Computed values

- Sr/Ge co-substituted wurtzite GaN with cation-site fractions of 12.5% Sr and 12.5% Ge, relaxed lattice parameters and positions (zero stress), one Ga₃₆Sr₆Ge₆N₄₈ SQS, no configurational averaging: r2SCAN+rVV10 (remark: this method missed its lab check) ε_xx^∞ (x ⊥ c) 5.83, ε∞ (E ∥ c) 5.90
- Mg/Zr co-substituted wurtzite AlN with cation-site fractions of 8.33% Mg and 8.33% Zr, relaxed lattice parameters and positions (zero stress), one Al₄₀Mg₄Zr₄N₄₈ SQS, no configurational averaging: DFT (PBEsol) (remark: the same calculation in r2SCAN+rVV10 missed its lab check) ε_xx^∞ (x ⊥ c) 4.98, ε∞ (E ∥ c) 5.28
- Zn/Ta co-substituted wurtzite GaN with cation-site fractions of 4.17% Zn and 2.08% Ta, relaxed lattice parameters and positions (zero stress), one Ga₄₅Zn₂TaN₄₈ SQS, no configurational averaging: DFT (r2SCAN) (remark: the same calculation in r2SCAN+rVV10 missed its lab check) ε_xx^∞ (x ⊥ c) 5.49, ε∞ (E ∥ c) 5.68
- Ca/Ge co-substituted wurtzite AlN with cation-site fractions of 8.33% Ca and 8.33% Ge, relaxed lattice parameters and positions (zero stress), one Al₄₀Ca₄Ge₄N₄₈ SQS, no configurational averaging: r2SCAN+rVV10 (remark: this method missed its lab check) ε_xx^∞ (x ⊥ c) 4.45, ε∞ (E ∥ c) 4.62
- Ca/Zr co-substituted wurtzite GaN with cation-site fractions of 8.33% Ca and 8.33% Zr, (0001) film, +2% biaxial strain, one Ga₄₀Ca₄Zr₄N₄₈ SQS: DFT (r2SCAN) (remark: the same calculation in r2SCAN+rVV10 missed its lab check) ε_xx^∞ (x ⊥ c) 5.86, ε∞ (E ∥ c) 5.93
- wurtzite-structure AlN with 41.7% of its cation sites occupied by Sc, relaxed lattice parameters and positions (zero stress), one Al₂₈Sc₂₀N₄₈ SQS, no configurational averaging: r2SCAN+rVV10 (remark: this method missed its lab check) ε_xx^∞ (x ⊥ c) 5.14, ε∞ (E ∥ c) 5.41
- Ga/La co-substituted wurtzite AlN with cation-site fractions of 16.7% Ga and 16.7% La, relaxed lattice parameters and positions (zero stress), one Al₃₂Ga₈La₈N₄₈ SQS, no configurational averaging: r2SCAN+rVV10 (remark: this method missed its lab check) ε_xx^∞ (x ⊥ c) 5.38, ε∞ (E ∥ c) 5.43
- wurtzite GaN co-doped with Be on 4.17% of cation sites and O on 4.17% of anion sites, relaxed lattice parameters and positions (zero stress), one Ga₄₆Be₂N₄₆O₂ SQS, no configurational averaging: DFT (r2SCAN) (remark: the same calculation in r2SCAN+rVV10 missed its lab check) ε_xx^∞ (x ⊥ c) 5.27, ε∞ (E ∥ c) 5.41
- wurtzite-structure GaN with 16.7% of its cation sites occupied by La, (0001) film, -2% biaxial strain, one Ga₄₀La₈N₄₈ SQS: DFT (r2SCAN) (remark: the same calculation in r2SCAN+rVV10 missed its lab check) ε_xx^∞ (x ⊥ c) 6.08, ε∞ (E ∥ c) 6.33
- wurtzite Al0.75Sc0.25N with Lu on 4.17% of the cation sites, stress-free, one quasi-random Al34Sc12Lu2N48 cell: DFT (PBEsol) (remark: the same calculation in r2SCAN+rVV10 missed its lab check) ε_xx^∞ (x ⊥ c) 5.32, ε∞ (E ∥ c) 5.58
- Zn/Zr co-substituted wurtzite AlN with cation-site fractions of 8.33% Zn and 8.33% Zr, (0001) film, -3% biaxial strain, one Al₄₀Zn₄Zr₄N₄₈ SQS: r2SCAN+rVV10 (remark: this method missed its lab check) ε_xx^∞ (x ⊥ c) 4.67, ε∞ (E ∥ c) 5.01
- wurtzite-structure AlN with 33.3% of its cation sites occupied by Lu, (0001) film, -1% biaxial strain, one Al₃₂Lu₁₆N₄₈ SQS: DFT (PBEsol) (remark: the same calculation in r2SCAN+rVV10 missed its lab check) ε_xx^∞ (x ⊥ c) 5.48, ε∞ (E ∥ c) 5.68
- wurtzite Al0.75Sc0.25N with Y on 8.33% of the cation sites, (0001) film at -2% biaxial strain, one quasi-random Al32Sc12Y4N48 cell: DFT (PBEsol) (remark: the same calculation in r2SCAN+rVV10 missed its lab check) ε_xx^∞ (x ⊥ c) 5.48, ε∞ (E ∥ c) 5.68
- wurtzite-type GaN, (0001) growth plane, +3% biaxial strain: DFT (r2SCAN) (remark: the same calculation in r2SCAN+rVV10 missed its lab check) ε_xx^∞ (x ⊥ c) 5.67, ε∞ (E ∥ c) 5.60
- Li/Nb co-substituted wurtzite GaN with cation-site fractions of 8.33% Li and 8.33% Nb, relaxed lattice parameters and positions (zero stress), one Ga₄₀Li₄Nb₄N₄₈ SQS, no configurational averaging: DFT (PBEsol) (remark: the same calculation in r2SCAN+rVV10 missed its lab check) ε_xx^∞ (x ⊥ c) 6.56, ε∞ (E ∥ c) 7.02
- Mg/Ti co-substituted wurtzite Al₀.₆₇Sc₀.₃₃N with cation-site fractions of 2.08% Mg and 2.08% Ti, relaxed lattice parameters and positions (zero stress), one Al₃₀Sc₁₆TiMgN₄₈ SQS, no configurational averaging: DFT (PBEsol) (remark: the same calculation in r2SCAN+rVV10 missed its lab check) ε_xx^∞ (x ⊥ c) 5.49, ε∞ (E ∥ c) 5.85
- wurtzite GaN with Zn on 2.08% of the cation sites and O on 2.08% of the anion sites, stress-free, one quasi-random Ga47ZnN47O cell: DFT (LDA) (remark: the same calculation in r2SCAN+rVV10 missed its lab check) ε_xx^∞ (x ⊥ c) 5.64, ε∞ (E ∥ c) 5.81
- wurtzite-structure AlN with 33.3% of its cation sites occupied by Sc, (0001) film, -3% biaxial strain, one Al₃₂Sc₁₆N₄₈ SQS: DFT (r2SCAN) (remark: the same calculation in r2SCAN+rVV10 missed its lab check) ε_xx^∞ (x ⊥ c) 4.93, ε∞ (E ∥ c) 5.13
- Zn/Sn co-substituted wurtzite GaN with cation-site fractions of 8.33% Zn and 8.33% Sn, relaxed lattice parameters and positions (zero stress), one Ga₄₀Zn₄Sn₄N₄₈ SQS, no configurational averaging: r2SCAN+rVV10 (remark: this method missed its lab check) ε_xx^∞ (x ⊥ c) 5.73, ε∞ (E ∥ c) 5.97
- Ca/Ta co-substituted wurtzite GaN with cation-site fractions of 4.17% Ca and 2.08% Ta, relaxed lattice parameters and positions (zero stress), one Ga₄₅Ca₂TaN₄₈ SQS, no configurational averaging: hybrid DFT (HSE06) (remark: the same calculation in r2SCAN+rVV10 missed its lab check) ε_xx^∞ (x ⊥ c) 5.17, ε∞ (E ∥ c) 5.32
- wurtzite GaN with Li on 4.17% of the cation sites and Ti on 8.33% of the cation sites, stress-free, one quasi-random Ga42Ti4Li2N48 cell: r2SCAN+rVV10 (remark: this method missed its lab check) ε_xx^∞ (x ⊥ c) 5.66, ε∞ (E ∥ c) 5.84
- wurtzite AlN with Y on 50% of the cation sites, stress-free, one quasi-random Al24Y24N48 cell: DFT (LDA) (remark: the same calculation in r2SCAN+rVV10 missed its lab check) ε_xx^∞ (x ⊥ c) 6.02, ε∞ (E ∥ c) 6.15
- wurtzite-structure AlN with 25% of its cation sites occupied by Nd, relaxed lattice parameters and positions (zero stress), one Al₃₆Nd₁₂N₄₈ SQS, no configurational averaging: DFT (r2SCAN) (remark: the same calculation in r2SCAN+rVV10 missed its lab check) ε_xx^∞ (x ⊥ c) 5.41, ε∞ (E ∥ c) 5.42
- wurtzite Al0.67Sc0.33N with Y on 8.33% of the cation sites, (0001) film at +2% biaxial strain, one quasi-random Al28Sc16Y4N48 cell: DFT (r2SCAN) (remark: the same calculation in r2SCAN+rVV10 missed its lab check) ε_xx^∞ (x ⊥ c) 5.23, ε∞ (E ∥ c) 5.47